Computed values

DFT-PBEsol predicts that monoclinic Co-Ni-Pt compound Co8NiPt2 [Cm] has a volume of 11.4 Å³/atom. DFT-PBEsol gives In8GaBi2 [Immm] a volume of 26.8 Å³/atom. PET-OMAD-S (machine-learned potential) predicts that Ca2WO3F4 [Cc] has a volume of 14.7 Å³/atom. DFT-PBEsol gives Y3Ru2Au [P4/mmm] a volume of 20.0 Å³/atom.